First-principles data

orthorhombic dicalcium silicide, H_i defect
functional: HSE06
transition level (−/+) above Ev: 0.32 eV
transition level (−/+) below Ec: 0.39 eV

IrPS (space group Pca21), 193Ir Mössbauer spectrum
functional: r²SCAN
iridium quadrupole splitting Δ: -0.61 mm/s
Ir-site Vzz: -3.78 ×10²¹ V/m²
EFG asymmetry (Ir): 0.53